HSE06 run on ordered Cd₀.₂₅Zn₀.₇₅Se(001) (space group Amm2, no. 38), terminated by a half-occupied layer of CdZn, with 2 Se beneath, from the bulk band edges finished: ionization energy = 5.81 eV